First-principles data

YFe8Si4 (I4/mmm) was studied in r2SCAN, where its density equals 6.47 g/cm³, its cohesive energy equals 4.89 eV/atom and its states at Fermi level equals 0.49 per eV per atom.
Within r2SCAN+U, Na3MnNbO5 (P-1, #2) is found to have a volume of 11.7 Å³ per atom.
Within r2SCAN, Ti4WMoAl2 (P4/mmm, #123) is found to have a density of 6.86 g/cm³, an energy above competing phases of 18 meV/atom, a cohesive energy of 5.25 eV/atom and a states at Fermi level of 0.71 per eV per atom.
HfCo3 (P-4m2, #115) was studied in r2SCAN, where its net magnetic moment equals 0.99 μB per atom. Experimentally, HfCo3 (C15, Fd-3m) has a saturation moment per atom of 0.09 μB.
Within r2SCAN, Pr3Ni3Bi4 (I-43d) is found to have a formation energy of -0.65 eV per atom.
AlOF (P31m, #157) was studied in r2SCAN+D4, where its volume equals 9.2 Å³ per atom.
Within r2SCAN, ScNbGe (P4/nmm) is found to have a density of 6.12 g/cm³, an energy above competing phases of -28 meV/atom, a cohesive energy of 5.50 eV/atom and a states at Fermi level of 0.45 per eV per atom.
La4NiPbSb3 (Immm) was studied in r2SCAN, where its net magnetic moment equals 0.00 μB per atom.
LiV2F6 (P-31c, #163) was studied in r2SCAN, where its calculated band gap equals 0.00 eV.
Within r2SCAN+U, Cs12Fe2Mo4O21 (P1, #1) is found to have a volume of 25.8 Å³ per atom.
Within r2SCAN, KAgFe2Te4 (P2, #3) is found to have a largest atomic moment of 3.42 μB, a magnetisation of 0.00 T and a lead of parallel spins over the best other order of -303 meV per magnetic atom.
LiMgVF7 (C2, #5) was studied in PBE+U, where its formation energy equals -3.34 eV per atom.